PBEsol on HSE06 geometries gives a N(O)-Ta(Hf) pair in polar orthorhombic hafnia (space group Pca21, no. 29) (charge +1, spin 1/2, on the O site with 3 Hf at a mean 2.10 Å, about C1 symmetry, nucleus: O with 1 Ta at 2.07 Å and 2 Hf at 2.08 to 2.18 Å, 2.63 Å from the atom with the most spin) (remark: the electron may be partly the host's own) an isotropic ¹⁷O hyperfine constant A_iso of -5.46 MHz, an A_dip(¹⁷O) (A∥ = A_iso + 2A_dip) of -8.46 MHz, a ¹⁷O NQCC of 1.52 MHz and a local spin population from Voronoi analysis of 0.051 electrons. DD-r2SCAN predicts that a F(O)-Ga(Al) pair in alpha-aluminum oxide (lowest-energy structure taken separately for each charge) (remark: not checked against measurements) has a defect relaxation volume in charge state -1 at E_F = E_VBM of 13.8 Å³, an Ω_rel for q = -1 with E_F at the conduction-band minimum of 5.7 Å³, a biaxial strain coefficient of the formation energy ((001) plane, tensile strain positive) in charge state -1, Fermi energy at the valence-band maximum of -523 meV/%, a dE_f/dε for uniaxial stress ∥ [100] (ε > 0 in tension, q = -1, E_F = E_VBM, min. over orientations) of -206 meV/% and an upper limit over orientations of the formation energy vs. tensile strain slope, uniaxial stress along [100], charge -1, Fermi energy at the valence band edge of -171 meV/%. hybrid DFT (HSE06) gives Mg on Si's site next to interstitial H in β-Si3N4 (space group P63/m) (net spin 1 μB at charge 0 and 0 μB at charge -1, in a metastable form at charge 0) an acceptor ionization energy (0/-) of 0.49 eV and a (0/-) charge transition level below the CBM of 5.27 eV. DFT-PBEsol predicts that the band of the O-C stretch of CH3 bonded to O (mixed with the bend of OH bonded to Hf and Si; the lower in wavenumber of 2 such; one mode per cell) at the reacting site after the step O-Hf(OMe)3* + H2S → O-Hf(OMe)2(SH)* + MeOH (earlier: Hf(OMe)4 monomer binds at O-H and loses OMe as MeOH) on hydroxylated α-cristobalite SiO2(101) (single silanols, 4.9 OH/nm²) (in-plane cell area of 1.6 nm²) (remark: the product may have lower forms) has a d_avg of the bonds involved in the stretching mode of 1.414 Å. RPBE predicts that migration of Ti along a Σ3 [1-10](112) symmetric tilt grain boundary in fcc-Cu (remark: the same calculation in r2SCAN missed its lab check) has a relative stability of substitutional Ti (energy above the lowest-energy Ti state there) of 0.00 eV, an energy of the Ti_Cu–V_Cu pair relative to the most stable Ti state there of 0.67 eV and a relative energy of the Ti interstitial or interstitialcy, referenced to the most stable Ti state there of 1.01 eV. HSE06-D3(BJ)//r2SCAN+rVV10 with a ωB97M-V cluster correction predicts that the etch step F(g) → F (on its neighbour Si), with the surface's Si-Si parted (the first reaction of F• near the Ge-Si back bond of (*Si)2(*SiF)GeF; Ge in place of the reacting Si atom) on dimer-reconstructed Si(100)-(2×1) surface with each dimer atom capped by one F (surface area of 1.18 nm² per cell) (remark: not checked against measurements) has a product energy with respect to the separated reactants of -3.26 eV. HSE06 on r2SCAN geometries gives a Ga atom (bonded to 5 O; 2.55 Å from the defect) at interstitial H (charge -1; as a hydroxyl; nearest metals In at 2.4 Å, Ga at 2.6 Å, In at 2.6 Å, In at 2.7 Å and In at 2.8 Å) in amorphous In-Ga oxide (In:Ga = 3:1) (remark: such values missed their lab check; a learned potential made the glass; it may ionize in a larger cell; metals trap two of the electrons, and in HSE06 such forms are almost never as stable as charge +1) a quadrupole interaction constant C_Q of the ⁷¹Ga nucleus of 13.2 MHz. LAK on r2SCAN geometries predicts that a Zn atom (with a share of the trapped electrons; neighbours O at 1.91, 1.97 and 2.05 Å; nearest metal In at 2.52 Å; 4.36 Å from the defect) at interstitial H (charge -1; as a hydroxyl; nearest metals In at 2.4 Å, In at 2.7 Å, In at 2.7 Å, In at 3.0 Å and Ga at 3.2 Å) in a-InGaZnO (In:Ga:Zn = 3:1:1) (remark: such values missed their lab check; a learned potential made the glass; the structure isn't a minimum in HSE06; it may ionize in a larger cell; metals trap two of the electrons, and in HSE06 such forms are almost never as stable as charge +1) has a ⁶⁷Zn C_Q of -17.2 MHz and a η_Q of 0.54. DFT (r2SCAN) predicts that a freestanding (111) thin film (t = 0.87 nm) of titanium disilicide (TiSi2) (space group Fddd, no. 70) (a < b < c setting, 14 atomic layers, Si-terminated on both faces with the cut 0.28 Å above the next Si layer, ordered Cl adlayer of 4.4 atoms/nm² on the top face) (remark: this method missed its lab check on elements' work functions) has a (Φ_top + Φ_bottom)/2 of 4.94 eV. rev-vdW-DF2 predicts that an ordered monolayer of the thiol C12H23F3S (R-SH → RS* + H*, R = 12,12,12-trifluorododecyl, H* on a surface anion) on unpassivated (10-10) face of wurtzite ZnO (Γ = 2.39 molecules nm⁻², 2/cell) (remark: this kind of calculation missed its lab check; such changes were mostly too negative) has a Φ_coated − Φ_uncoated (step in E_vac at zero band bending) of -0.74 eV. harmonic transition-state theory on optB88-vdW//rev-vdW-DF2 predicts that IrO(CH2CHCH2)(ads) → IrO(ads) + CH2CHCH2(ads) on Ir(100) (remark: the same calculation in rev-vdW-DF2 missed its lab check on barriers; DFT didn't follow the whole path) has a log10 of the forward rate coefficient in s⁻¹ at 200 °C of 2.4, a log10 of the forward rate coefficient in s⁻¹ at 300 °C of 4.1, a log10 of the forward rate coefficient in s⁻¹ at 400 °C of 5.3 and a log10 of the reverse reaction rate per site in s⁻¹ at unit coverages and 300 °C of -4.5. RPBE//r2SCAN+rVV10 gives the reaction H(g) + NH2* → NH* + H2(g) (abstraction by a radical) at a surface Si atom on otherwise H-covered 4H-SiC(0001) (a neighbouring Si bears H, 0.98 nm² cell) (remark: r2SCAN+rVV10 missed its lab check on barriers) a forward reaction barrier from the adsorbed state of 0.49 eV, a saddle-point energy relative to the separated reactants of 0.57 eV, a barrier for the back reaction of the adsorbed products of 0.37 eV and an overall activation energy, largest rise from any state to a later one, with desorption included of 0.57 eV. rev-vdW-DF2 predicts that *MoO2Cl2 → *MoO2Cl + *Cl on NH*-precovered Mo(321), 12.6 NH* nm⁻² (in-plane cell area 1.11 nm²) (remark: this method missed its lab check on clean surfaces' barriers; a bond is so stretched that an adsorbate may be little more than its pieces; it may split as it lands; the saddle has no imaginary mode on a rigid slab) has an E_TS − E_IS, with the adsorbed reactant as initial state of 0.04 eV. LAK with a full core hole on r2SCAN geometries gives an O atom (of a hydroxyl; neighbours Zn at 1.91 Å (which has 4 O), Zn at 1.96 Å (4 O); H at 0.984 Å; 0.98 Å from the defect) at interstitial H (charge +1; as a hydroxyl; nearest metals Zn at 2.3 Å, Zn at 2.4 Å, Ga at 2.5 Å, Zn at 2.8 Å and Zn at 3.0 Å) in non-crystalline Ga-Zn oxide of metal composition Ga:Zn = 1:2 (convolved with a 1 eV broadening function, energies calibrated on the observed peak of ZnO) (remark: not checked against measurements; a learned potential made the glass) an absolute height of the 1st of 3 peaks in the oxygen K-edge absorption spectrum of 0.95 Mb, a peak absorption cross section at the oxygen K edge (2nd peak out of 3) of 1.31 Mb and a σ_abs at the 3rd of 3 O K-edge peaks of 0.45 Mb. optB88-vdW//rev-vdW-DF2 gives the surface reaction HCOOH(ads) → CHOH(ads) + O(ads) on Ru(10-15) precovered with 1.8 ethylcyclopentadienyl groups per nm² (in-plane cell area 1.69 nm²) (remark: the same calculation in rev-vdW-DF2 missed its lab check on clean surfaces' barriers; any barrier to entering the layer is left out) a saddle-point energy with respect to the gaseous reactant of -0.51 eV. LAK on r2SCAN geometries gives an O atom (bonded to 4 Zn; 2.82 Å from the defect) at an O vacancy holding one H (charge -1; as H on metal; the missing O was bonded to 2 Ga and 2 Zn; nearest metals Ga at 1.7 Å, Zn at 2.1 Å, Ga at 2.3 Å, Zn at 2.4 Å and Zn at 2.8 Å) in non-crystalline Ga-Zn oxide of metal composition Ga:Zn = 1:1 (remark: such values missed their lab check; a learned potential made the glass; it may ionize in a larger cell; metals trap two of the electrons) an oxygen-17 quadrupolar coupling C_Q of -0.83 MHz.